First-principles data

[vdW-DF3-opt2] α-GeTe: crystal density = 6.07 g/cc, formation energy with respect to competing phases = -52 meV atom⁻¹; vs observed: density 6.14 g/cm³
[r²SCAN] ScAsO3 (space group R3m): crystal density = 3.84 g/cc, formation energy with respect to competing phases = 29 meV atom⁻¹, atomization energy per atom = 5.62 eV atom⁻¹